DFT results

La4SiGeBr4 (P2/m) (+3.6% shear strain between [100] and [010]) was studied in HSE06+D3, where its average nearest-neighbor distance ⟨d_NN⟩ equals 3.050 Å, its minimum first-shell distance around La equals 3.029 Å and its longest La–X distance (X = first-shell neighbor) equals 3.103 Å.